* reaction Mo(C6H6)* + O* → Mo* + cyclo[CH(O)CHCHCHCHCH]* on the molybdenum (110) surface: harmonic transition-state theory on RPBE//rev-vdW-DF2 (remark: an adsorbate's ring lies on the surface, and has nearly left its metal; only an estimate, as no saddle converged) log10 of the forward rate constant in s⁻¹ at 200 °C, per site at unit coverages -9.5, log10 of the forward rate constant in s⁻¹ at 300 °C, per site at unit coverages -5.6, log10 of the forward rate constant in s⁻¹ at 400 °C, per site at unit coverages -2.9
* Co in place of one Cu atom 1.8 Å below the Cu(100) surface: rev-vdW-DF2 (remark: a lower magnetic state may have been missed) z(Co) − z(top atoms of clean surface) -1.74 Å, Co displacement from the ideal lattice site 0.01 Å, d_min(Co–Cu) 2.49 Å, Bader charge on Co 0.00 e, largest host-lattice atomic displacement u_max 0.02 Å
* (001)-oriented polar orthorhombic HfO2 (space group Pca2_1) between short-circuited (110)-oriented iridium electrodes, 8 cation planes thick, fcc Ir strained to fit the film, abrupt single-domain model, polarization counted from cubic fluorite, polarized from bottom to top, with one O moved from the film's outermost layer into the electrode at the top interface, one per 79 Å², neutral cell, planes counted from the interface that the polarization points away from: r2SCAN+rVV10 (remark: not checked against measurements; an electrode reconstructed; the defect may be spread over several sites) out-of-plane polar cation–anion displacement in cation layer 2 0.30 Å, out-of-plane polar cation–anion displacement in cation layer 3 0.30 Å, out-of-plane polar cation–anion displacement in cation layer 4 0.30 Å, out-of-plane polar cation–anion displacement in cation layer 5 0.31 Å, out-of-plane polar cation–anion displacement in cation layer 6 0.31 Å, out-of-plane polar cation–anion displacement in cation layer 7 0.33 Å
* freestanding ZrO2 membrane with (101) faces and 6 cation layers, derived from the tetragonal P42/nmc polymorph, indexed on a 3.6 × 3.6 × 5.2 Å cell, bare, doped with 1 Hf for Zr per 45 Å² cell, dopants in the outermost cation layer: LDA on r2SCAN+rVV10 geometries (remark: the same calculation in r2SCAN+rVV10 missed its lab check) segregation energy from the film's middle (negative if favorable) 0.072 eV per Hf
* cubic Y2O3 (Ia-3), Al on the Y site adjacent to Zr on the Y site, charge +1, on the Y site with 6 O at 2.28 Å and the Y site with 6 O at 2.25 to 2.33 Å, atom: O with 1 Zr at 2.05 Å and 2 Y at 2.22 to 2.26 Å, 2.1 Å from the defect: PBEsol ΔSCF on r2SCAN geometries (remark: such values missed their lab check) O 1s core-level binding energy shift from the defect-free crystal 0.06 eV
* CH3CH2I adsorbed on the Ru(0001) surface at an ethylbenzene precoverage of 1.3 nm⁻², 1.59 nm² cell, PhEt: ethylbenzene: RPBE//rev-vdW-DF2 (remark: the same calculation in rev-vdW-DF2 missed its lab check on clean surfaces) E_ads (negative if bound) -0.08 eV
* Mn_5 on clean W-terminated WC(0001), lowest form found, unreacted with the surface: PBEsol (remark: the same calculation in r2SCAN+rVV10 missed its lab check; a cluster changed between flat and heaped in this method) energy per atom to break the cluster up completely into isolated adatoms on the surface 0.41 eV, dissociation energy for loss of one atom as an isolated adatom 0.70 eV, energy released per atom on forming the adsorbed cluster from free gas-phase atoms (positive if exothermic) 3.90 eV, fragmentation energy, N → 3 + 2 atoms, both fragments adsorbed 0.81 eV
* AlN(0001) slab with F at three per four uppermost Al atoms, after 1.0 N per nm² were each swapped for 3 F, reaction N(surface) + 3 HF(g) → 3 F(surface) + NH3(g), 1.00 nm² cell: RPA@PBEsol//r2SCAN+rVV10 (remark: not checked against measurements; a rebuilt layer, which a real surface needn't reach; the polar slab has an unscreened field) ΔEr averaged over coverage from 0 to this value -4.07 eV
* Pd2Si (P-62m), K diffusing by the vacancy mechanism, on Pd's site, paired with a vacancy of Pd: PBEsol on r2SCAN geometries (remark: not checked against measurements; activation energies built on it missed their lab check) activation energy for migration within the (001) plane 1.42 eV, upper limit on the migration energy for diffusion in all three dimensions 4.19 eV, maximum saddle-point energy of the dopant-moving jumps, with the lowest dopant–vacancy pair as zero 1.29 eV
* Al (Fm-3m), Ca solute: optB86b-vdW on r2SCAN geometries (remark: the same calculation in r2SCAN missed its lab check on differences between solutes) equilibrium vacancy-mechanism diffusion activation energy Q, measured from its lowest-energy site 0.86 eV
* diamond-cubic Ge (Fd-3m), In on Ge's site next to P on Ge's site, at the measured lattice, charge 0, C3v symmetry: HSE06 mean bond length d_P–Ge from the defect P to its 3 nearest Ge atoms (64-atom host supercell, 1×1×1 k-mesh) 2.387 Å
* hydroxylated (0001) surface of α-Al2O3 at a bridging OH coverage of 15.3 nm⁻², band of the bend of OH bonded to two Al (the 4th highest in wavenumber of 4 such; one mode per cell) at the reacting site before the step Ru(chd)(CO)3 → Ru(chd)(CO)2* + CO (chd = 1,3-cyclohexadiene), 1.4 nm² cell: PBEsol (remark: not checked against measurements; less sure, as it couples to atoms that were held) infrared intensity I⊥ (per cell, field perpendicular to the surface plane) 7.3 km/mol